DFT results

| Crystal | Symmetry | Case | experiment | Theory | Remark | Surface energy σ [J/m²] |
|---|---|---|---|---|---|---|
| Ni₂RhTe₆(101̄0) | P3̄1m | 11.6 Å thick film | - | PET-OMat-S (machine-learned potential) | - | 0.60 |
| Al₈Ir₂V(001) | Immm | 11.1 Å thick film | - | HISS+SOC | doubtful: it includes the strain energy of another functional's geometry | 2.37 |
| IrW(110) | P4/mmm | 9.7 Å thick film | - | r2SCAN+SOC | - | 3.68 |
| LaYNiCu | Amm2 | (110) surface, 8.5 Å film | - | hybrid DFT (HSE06) | doubtful: it includes the strain energy of another functional's geometry | 0.94 |
| mitrofanovite Pt₃Te₄(112̄0) | - | 10.0 Å thick film | - | DFT (r2SCAN) | - | 0.89 |
| AuCuGa2O4 | P-6m2 | (11-20) surface, 7.5 Å film | - | hybrid DFT (HSE06) | - | 0.97 |
| Cr(001) | Pm3̄n | 12.9 Å thick film | Cr (bcc, Im-3m): mean surface energy = 2.2 J/m² | vdW-DF3-opt2 | doubtful: it includes the strain energy of another functional's geometry | 3.82 |
| ordered Ga₀.₈Al₀.₂P(112̄0) | R3m | 5.8 Å thick film | - | DFT (r2SCAN) | - | 1.00 |
| InCuY(101̄0) | P6̄2m | 19.3 Å thick film | - | SG4 | doubtful: it includes the strain energy of another functional's geometry | 1.54 |
| PdVNb₆(100) | I4/mmm | 6.9 Å thick film | - | r2SCAN+SOC | doubtful: it includes the strain energy of another functional's geometry | 2.29 |
| SnZrS₄(100) | P2₁ | 12.5 Å thick film | - | r2SCAN+D3(BJ)-ATM | - | 0.59 |
| GaAu(112̄0) | P6₃/mmc | 3.8 Å thick film | - | r2SCAN+SOC | doubtful: it includes the strain energy of another functional's geometry | 0.89 |
| Ta₃HfC₂As₂(112̄0) | P3m1 | 5.0 Å thick film | - | hybrid DFT (HSE06) | doubtful: it includes the strain energy of another functional's geometry | 2.45 |
| Cr₂Mg₂O₇(110) | C2/m | 9.9 Å thick film | - | DFT-LDA | doubtful: it includes the strain energy of another functional's geometry | 0.92 |
| Al₂Ta₄CN(112̄0) | P3̄m1 | 6.0 Å thick film | - | DFT (r2SCAN) | - | 2.67 |
| Zn₃S₂Te(112̄0) | P3m1 | 5.9 Å thick film | - | DFT (PBEsol) | - | 0.37 |